Calculated properties

Calculations on an O atom (bonded to 2 Ga and 1 Zn; 3.51 Å from the defect) at interstitial H (charge -1; as H on metal; nearest metals Ga at 1.5 Å, Zn at 2.1 Å, Ga at 2.7 Å, Zn at 2.9 Å and Ga at 3.1 Å) in amorphous Ga-Zn-O with Ga:Zn = 1:1 with LAK on r2SCAN geometries (remark: such values missed their lab check; a learned potential made the glass; usually not the lowest form at this charge; includes a lasting rearrangement of the glass) yield a quadrupole coupling C_Q of ¹⁷O of -3.37 MHz.
Calculations on gaseous SiF3(OMe) (name: trifluoro(methoxy)silane) with G0W0@ωB97X-D3(BJ)//ωB97X-D3(BJ) (remark: not checked against measurements) yield a binding energy of occupied level 10 (counted from the highest, with levels of like energy grouped) of 20.4 eV, a binding energy of occupied level 11 (counted from the highest, with levels of like energy grouped) of 23.8 eV, a binding energy of occupied level 12 (counted from the highest, with levels of like energy grouped) of 32.5 eV, a binding energy of occupied level 13 (counted from the highest, with levels of like energy grouped) of 37.9 eV and a binding energy of occupied level 14 (counted from the highest, with levels of like energy grouped) of 38.7 eV.
With hybrid DFT (HSE06), we obtain for vanadium (V, which isn't a vacancy) on Ba's site in tetragonal BaTiO3 (P4mm) (with the pure elements as reservoirs) (remark: the perfect host is probably unstable at 0 K; a hybrid suits this metal reservoir poorly; not checked against measurements) a formation energy with Fermi level in mid gap of 1.05 eV, a most stable charge with Fermi level in mid gap of 3 e, a formation energy with Fermi level at valence band top (charge +3) of -3.97 eV, a formation energy with Fermi level at valence band top (charge +1) of -0.40 eV and a formation energy with Fermi level at valence band top (charge 0) of 2.80 eV.
Calculations on Ni on the Al site (Ni_Al) in Al2 As1 Sb1 (P-4m2) (ordered alloy) with hybrid DFT (HSE06) yield a distance from the Ni atom to its nearest neighbour, As (charge 0) of 2.39 Å, a displacement of the Ni atom from the lattice site (charge 0) of 0.23 Å, a distance from the Ni atom to its nearest neighbour, As (charge -1) of 2.41 Å and a displacement of the Ni atom from the lattice site (charge -1) of 0.19 Å.
Calculations on the reaction Ru(chd)* → Ru(cyclo[CH2CHCHCHCHCH])* + H* on Ru(10-15) precovered with 13.3 O per nm² (1.35 nm² cell, chd: 1,3-cyclohexadiene) with r2SCAN+rVV10//rev-vdW-DF2 (remark: the same calculation in rev-vdW-DF2 missed its lab check on clean surfaces' barriers; the barrier may be too high, as the path starts above the reactants' lowest state; the search may have missed a lower arrangement of the layer; the barrier may be too low, as DFT didn't follow the whole path; it binds differently on the clean surface) yield an energy of the transition state less that on the clean surface, both relative to the gas of 2.12 eV.
With r2SCAN+rVV10, we obtain for the band of the symmetric B-H stretch of BH2 bonded to C and Si (one mode per cell) at the reacting site after the step BH3(g) → BH2* + H* (at the two atoms of one dimer (bare Si and bare C)) on bare Si(001)-2×1 (2.4 nm² surface cell) (remark: the product may have lower forms) a mean length of the stretching bonds of 1.198 Å and a Cartesian force constant between the bond's two atoms (along the bond) of 21.0 eV/Å².
With hybrid DFT (HSE06), we obtain for N_O near the a-HfO2/a-InGaZn4O7 interface (2.8 Å from interface 2 in a-HfO2, coordinated by 3 Hf and 1 Zn) (remark: one site in one model; a metastable level; not converged with the cell's size; this method missed its lab check; includes rebonding) a vertical level above valence band of amorphous InGaZn4O7 (charge 0 to -1) of 3.25 eV, a relaxation energy after the vertical transition (charge 0 to -1) of 1.50 eV, a vertical level above valence band of amorphous InGaZn4O7 (charge -1 to 0) of 0.46 eV, a relaxation energy after the vertical transition (charge -1 to 0) of 1.30 eV and a mass-weighted displacement ΔQ between the charge states (0/-1) of 7.2 amu^½ Å.
Calculations on a gallium vacancy near the interface of Al2SiO5 with the (0001) surface of GaN (3.5 Å inside GaN from its Ga-polar (0001) interface with Al2SiO5 (interface 1), bonded to 4 N) with hybrid DFT (HSE06) (remark: one site in one model; the defect moves or rebonds away from this site; includes a wider rearrangement of the stack; not converged with the cell's size; this method missed its lab check) yield a transition level above valence band of amorphous Al2SiO5 (+2/-2) of 2.79 eV and a transition level below conduction band of amorphous Al2SiO5 (+2/-2) of 2.93 eV.
Calculations on the complex formed by Hf on the Al site and the Al vacancy (Hf_Al–V_Al) in corundum (aluminum oxide) (charge +2, spin 2, about C1 symmetry, nucleus: O with 3 Al at 1.88 to 1.97 Å, with the most spin) with r2SCAN on HSE06 geometries (remark: the ground state is unsure) yield a quadrupole coupling eQVzz/h of ¹⁷O of -12.0 MHz and a net spin on the atom (in its Voronoi cell) of 0.753 electrons.
With HSE06-D3(BJ)//r2SCAN+rVV10, we obtain for the etch step (*O)SiF3 + NF3(g) → *ONF2 + SiF4(g) (NF3 breaking the last Si-O back bond; once the site has reacted with 1 HF) on a-SiO2 (4.1 F/nm²) (Si center with bond distances of 1.56, 1.57 and 1.57 Å to F and 1.61 Å to O before reaction, 1.61 Å bond cleaved, 1.45 nm² simulation cell) (remark: one edge is a state of the slab's back; one patch of a glass that a learned potential made; one site of one small amorphous model; the surface is metastable, as it has a lower form) a calculated gap of the thin slab with its surface states (before the step) of 7.63 eV, a highest occupied level of the slab (before the step, relative to vacuum) of -9.85 eV, a lowest unoccupied level of the slab (before the step, relative to vacuum) of -2.22 eV, a calculated gap of the thin slab with its surface states (at the transition state) of 1.14 eV, a calculated gap of the thin slab with its surface states (after the step, with any gaseous product gone) of 7.17 eV and a highest occupied level of the slab (after the step, with any gaseous product gone, relative to vacuum) of -9.48 eV.
Calculations on Au on the In site (Au_In) in cubic indium(III) oxide (charge +1, spin 1/2, on the In site with 6 O at a mean 2.18 Å, about Ci symmetry, nucleus: In with 6 O at 2.12 to 2.27 Å, 3.35 Å from the atom with the most spin, mean of 2 alike) with hybrid DFT (HSE06) (remark: this charge is never the stable one; the isotropic part lacks core polarization) yield an isotropic ¹¹⁵In hyperfine coupling a of -10.7 MHz and an axial ¹¹⁵In hyperfine coupling b (A∥ = a + 2b) of 0.10 MHz.
With HSE06 on r2SCAN geometries, we obtain for an extra Mg atom in amorphous Zn2SiO4 (charge +2, Fermi level at mid-gap, mean over cells' lowest sites) (remark: not checked against measurements; a learned potential made the glass) a solution energy (against a free Mg atom) of -5.99 eV.
With rev-vdW-DF2, we obtain for the surface reaction AlCl_ad → Al_ad + Cl_ad on the Al termination of Ni2Al3(10-11) (remark: this method missed its lab check; the saddle has no imaginary mode on a rigid slab) an activation barrier from the adsorbed reactant of 0.41 eV and an energy of the transition state relative to the gas-phase reactant of -1.81 eV.
With r2SCAN + one-dimensional multiphonon theory with HSE06 coupling, we obtain for Sn on Ga's site next to a vacancy of As in zinc-blende GaAs (F-43m) (net spin 0 μB at charge 0 and 1 μB at charge -1) (remark: the same atoms are lower as another defect; such values missed their lab check badly, and real capture can be far faster) a direct multiphonon capture cross-section at 300 K (electron capture at charge 0) of 2.1e-16 cm².
Calculations on the exchange reaction SiH2ClCH3(g) + Al(CH3)3(g) → SiH2(CH3)2(g) + Al(CH3)2Cl(g) with CCSD(T)//ωB97X-D3(BJ) (remark: not checked against measurements) yield a reaction enthalpy at 298 K of -75.3 kJ/mol.
Calculations on fluorine substituting for oxygen in amorphous indium zinc oxide with In:Zn = 1:2 (at an O site originally bonded to Zn at 1.93 Å, Zn at 2.07 Å, Zn at 2.07 Å, Zn at 2.15 Å, Zn at 2.16 Å) with DD-PBE0 (remark: a learned potential made the glass; not checked against measurements; one site in one model) yield a Fermi level, counted upwards from the conduction band minimum, at which the ion takes two electrons and parts into a neutral O vacancy and a distant ion (charge +1) of 0.54 eV.
Calculations on an ordered monolayer of the thiol C6H6S (R-SH → RS* + H*, R = phenyl, H* on a surface anion) on bare rutile SnO2(110) with optB88-vdW on rev-vdW-DF2 geometries (remark: not checked against measurements; sensitive to the slab's thickness; a small difference, which magnifies errors) yield a reaction energy per added molecule (on going from 2.33 to 3.11 per nm², negative if favourable) of -1.4 eV and a reaction energy per added molecule (on going from 3.11 to 4.66 per nm², negative if favourable) of -0.7 eV.
Calculations on the etch step (*GeH)(*Si)2Si(OH) + HF(g) + H2O(g) → (*Si)2SiF(OH) + *GeH2 + H2O(g) (HF breaking the Si-Ge dimer bond, with H2O as the proton's relay) on Si0.5Ge0.5(100), with OH on each dimer's Si and H on its Ge, on alternate sides of the row (at the Si that starts bonded to O at 1.66, Si at 2.35, Si at 2.36 and Ge at 2.47 Å, whose 2.47 Å bond breaks, 1.22 nm² cell) with transition-state theory on rev-vdW-DF2//r2SCAN+rVV10 (remark: r2SCAN+rVV10 missed its lab check on barriers; one random arrangement of the alloy) yield a log10 of the rate constant of crossing the barrier in s⁻¹ (from the adsorbed state, 25 °C) of -1.7, a log10 of the rate constant of crossing the barrier in s⁻¹ (from the adsorbed state, 250 °C) of 3.6 and a log10 of the rate constant of crossing the barrier in s⁻¹ (from the adsorbed state, 600 °C) of 6.3.
With r2SCAN+rVV10, we obtain for the band of the bend of OH bonded to two Hf (mixed with the antisymmetric Hf-O stretch of OH bonded to two Hf; the 5th highest in wavenumber of 5 such; one mode per cell) at the reacting site before the step O-HfCl3* + H2O → O-HfCl2(OH)* + HCl (earlier: HfCl4 binds at O-H and loses Cl as HCl) on amorphous HfO2 surface model (OH coverage = 6.7 nm⁻²) (1.2 nm² surface cell) (remark: not checked against measurements; one small patch, and a learned potential made the glass) an infrared intensity (per cell, field normal to the surface) of 0.6 km/mol.
With HSE06 on r2SCAN geometries, we obtain for the P vacancy at the In core of the Lomer edge dislocation in indium phosphide (InP) (F-43m) (Burgers vector 1/2⟨110⟩, line along ⟨110⟩, glide plane (001), core structure: 5/7 ring, one defect per 16.7 Å of line) (remark: the same calculation in r2SCAN missed its lab check in Si; includes the potential of a charged line, which depends on the cell; the crystal between the cell's cores is strongly sheared) a binding energy to the dislocation (positive if they attract, Fermi level 0.59 eV above the valence band) of 2.05 eV and a binding energy to the dislocation (positive if they attract, Fermi level 0.91 eV above the valence band) of 2.05 eV.
With HSE06-D3(BJ)//r2SCAN+rVV10 with a ωB97M-V cluster correction, we obtain for the etch step (*N)2SiF2 + H2O(g) → (*N)SiF2(OH) + *NH (H2O breaking the Si-N back bond; once the site has reacted with 1 HF) on β-Si3N4(10-10) with 4.5 NH2 and 4.5 NH per nm² (1.32 nm² cell) (remark: r2SCAN+rVV10 missed its lab check on barriers; a lower path may exist) an activation barrier (from the adsorbed state) of 2.15 eV, a transition-state energy (relative to the separated reactants) of 1.47 eV and a reverse barrier of 1.85 eV.
With optB86b-vdW on r2SCAN geometries, we obtain for dissolved Bi in Ta4N5 (I4/m) (rich limits set by the pure elements or spontaneous vacancies, ignoring other compounds) (remark: not checked against measurements; this route is in doubt) an equilibrium activation energy of diffusion as an interstitial, from its most stable site (Ta-rich) of 5.75 eV and an equilibrium activation energy of diffusion as an interstitial, from its most stable site (N-rich) of 7.15 eV.
With PBEsol ΔSCF on HSE06 geometries, we obtain for a Ga atom (bonded to 4 N at 1.88 to 2.34 Å; 2.0 Å from the defect's centre; 0.9 Å into the GaN from the interface at the N face (000-1) of GaN) at interstitial H (charge +1; 2.8 Å into the GaN from the interface at the N face (000-1) of GaN) in a stack of epitaxial Al0.25Ga0.75N on GaN(0001) with no misfit strain relaxation (remark: atoms' shifts narrowly missed their lab check; one small model of the interface; the alloy is an ordered stand-in) a core-level Ga 2p binding-energy shift (relative to the same atom without the defect) of 1.03 eV, an initial-state part of the Ga 2p shift (relative to the same atom without the defect) of 1.17 eV and a final-state (screening) part of the Ga 2p shift (relative to the same atom without the defect) of -0.14 eV.
With HISS, we obtain for a Si dangling bond (backed by two Si and one O) near the interface of HfO2 on Si(001) (0.6 Å into the Si from interface 2, the lower (001) face of Si against HfO2, total charge 0, reaction: Si-H + H2O → Si-OH + H2) (remark: one path at one site in one model; more than one step, with one saddle converged; not checked against measurements) a forward barrier of 1.90 eV and a reverse barrier of 2.68 eV.